Computed values

## CSi9 [I-4, no. 82], sheared by +1.5% between the [100] and [001] axes
r2SCAN results
elastic strain energy: 1.238 meV/atom
shear stress: 1.499 GPa

## Sc2ZnPb intermetallic [P4/mmm, no. 123], uniaxially strained by +1.5% along [100]
PET-OMat-S (machine-learned potential) results
elastic strain energy: 0.265 meV/atom
axial stress under uniaxial loading (tensile positive): 0.233 GPa

## GeSi2O6 [C222, no. 21], uniaxially strained by -1% along [100]
PBE results
elastic strain energy: 0.582 meV/atom
axial stress under uniaxial loading (tensile positive): -1.138 GPa

## Ge2Si2C [R3m], -1% biaxial strain in the (0001) plane
MACE-MPA-0 (machine-learned potential) results
elastic strain energy: 1.311 meV/atom
average in-plane stress (tensile positive): -1.204 GPa

## MgSc2V2Cd intermetallic [Cmmm, no. 65], +2.4% isotropic strain within the (001) plane
PBEsol results
elastic strain energy: 4.233 meV/atom
average in-plane stress (tensile positive): 1.470 GPa

## TaSnS2Se2 [P3m1, no. 156], biaxially strained by -2.4% in the (0001) plane, cell otherwise fixed
optB88-vdW results
remark: doubtful
elastic strain energy: 13.88 meV/atom

## Fe3CoNi intermetallic [Fmm2, no. 42], -2.4% isotropic strain within the (100) plane
PET-OMat-S (machine-learned potential) results
elastic strain energy: 4.007 meV/atom
average in-plane stress (tensile positive): -2.278 GPa

## wurtzite InSb [P63mc, no. 186], -1.5% isotropic strain within the (0001) plane
PBE results
elastic strain energy: 4.557 meV/atom
average in-plane stress (tensile positive): -1.321 GPa

## Pb3S2Se [I4/mmm, no. 139], biaxially strained by +2.4% in the (001) plane, cell otherwise fixed
SevenNet-l3i5 (machine-learned potential) results
elastic strain energy: 11.84 meV/atom
average in-plane stress (tensile positive): 2.641 GPa

## lonsdaleite (C), -0.8% isotropic strain within the (0001) plane
LCBOP (force field) results
elastic strain energy: 2.964 meV/atom
average in-plane stress (tensile positive): -10.71 GPa

## rutile MgF2, +0.5% isotropic strain within the (001) plane
PBEsol results
elastic strain energy: 0.114 meV/atom
average in-plane stress (tensile positive): 0.919 GPa

## magnesium zinc oxide Mg4Zn3O7 [Cm, no. 8], +3% axial strain along [001] at fixed cross-section
rigid-ion Morse (force field) results
elastic strain energy: 8.265 meV/atom
axial stress under uniaxial loading (tensile positive): 9.356 GPa

## barium calcium zirconium oxide Ba4CaZr5O15 [Cmmm, no. 65], +2% axial strain along [001] at fixed cross-section
rigid-ion Morse (force field) results
elastic strain energy: 6.404 meV/atom
axial stress under uniaxial loading (tensile positive): 6.742 GPa

## copper oxide Cu2O [Pn-3m, no. 224], +1.5% axial strain along [001] at fixed cross-section
rigid-ion Morse (force field) results
elastic strain energy: 0.946 meV/atom
axial stress under uniaxial loading (tensile positive): 1.541 GPa

## scandium aluminum gallium oxide Sc2AlGaO6 [R3, no. 146], +2.4% isotropic strain within the (0001) plane
PBEsol results
elastic strain energy: 14.79 meV/atom
average in-plane stress (tensile positive): 9.840 GPa

## 39R-SiC, +3% isotropic strain within the (11-20) plane
EDIP (force field) results
elastic strain energy: 27.52 meV/atom
average in-plane stress (tensile positive): 13.62 GPa

## TiSi2TaC4 [P3m1, no. 156], +3% axial strain along [0001] at fixed cross-section
MACE-MPA-0 (machine-learned potential) results
elastic strain energy: 11.28 meV/atom
axial stress under uniaxial loading (tensile positive): 9.650 GPa

## Mg4GeSiO8 [P3m1, no. 156], +2.25% isotropic strain within the (10-10) plane
rigid-ion Morse (force field) results
elastic strain energy: 7.261 meV/atom
average in-plane stress (tensile positive): 4.575 GPa

## TaVN2 [P-6], -0.75% uniaxial strain along [0001]
SevenNet-0 (machine-learned potential) results
elastic strain energy: 0.591 meV/atom
axial stress under uniaxial loading (tensile positive): -2.448 GPa

## Cd3SeTe2 [C222], -4.5% biaxial strain in the (100) plane
r2SCAN results
remark: doubtful
elastic strain energy: 28.91 meV/atom

## α-Si3N4 [P31c], -2.4% biaxial strain in the (0001) plane
SevenNet-0+D3(BJ) (machine-learned potential) results
elastic strain energy: 17.43 meV/atom
average in-plane stress (tensile positive): -11.23 GPa

## copper tin oxide CuSn3O4, isolated sheet, uniaxially strained in-plane by +6%, normal to a shortest lattice vector, remaining dimensions unchanged
MACE-MPA-0 (machine-learned potential) results
elastic strain energy: 22.60 meV/atom
uniaxial stress (tension positive): 3.159 N/m

## VGeSi [Fdd2, no. 43], +1.5% axial strain along [100] at fixed cross-section
PET-OMat-S (machine-learned potential) results
elastic strain energy: 2.599 meV/atom
axial stress under uniaxial loading (tensile positive): 3.936 GPa

## TaNb3C2N2 [R-3m, no. 166], -1.6% isotropic strain within the (0001) plane
MACE-MPA-0 (machine-learned potential) results
elastic strain energy: 6.695 meV/atom
average in-plane stress (tensile positive): -5.880 GPa

## ordered Sc0.25Ga0.75N [Pm-3m, no. 221], +1.5% isotropic strain within the (110) plane
PBEsol results
elastic strain energy: 6.324 meV/atom
average in-plane stress (tensile positive): 6.827 GPa

## LaScAl2O6 [Imm2], +4.5% biaxial strain in the (010) plane
PET-OMat-S+D3(BJ) (machine-learned potential) results
elastic strain energy: 43.14 meV/atom
average in-plane stress (tensile positive): 13.87 GPa

## ordered InSb0.5As0.5 [P-4m2, no. 115], +1% isotropic strain within the (001) plane
PET-OMAD-S (machine-learned potential) results
elastic strain energy: 1.069 meV/atom
average in-plane stress (tensile positive): 0.563 GPa

## indium sulfide InS [I4/mcm, no. 140], uniaxially strained by +1.5% along [001]
PBE results
elastic strain energy: 1.292 meV/atom
axial stress under uniaxial loading (tensile positive): 1.133 GPa

## ordered Ge0.5Si0.5O2 [P63, no. 173], -2% isotropic strain within the (0001) plane
CHGNet 0.3.0+D3(BJ) (machine-learned potential) results
elastic strain energy: 2.823 meV/atom
average in-plane stress (tensile positive): -1.504 GPa

## LuPdIn intermetallic [P-62m, no. 189], +2% isotropic strain within the (0001) plane
r2SCAN results
remark: doubtful
elastic strain energy: 7.755 meV/atom

## CdIn4As4S [R3m, no. 160], +1% isotropic strain within the (10-10) plane
PBEsol results
elastic strain energy: 1.501 meV/atom
average in-plane stress (tensile positive): 0.935 GPa

## ZrMoCN [P3m1, no. 156], uniaxially strained by -3% along [0001]
r2SCAN results
remark: doubtful
elastic strain energy: 6.159 meV/atom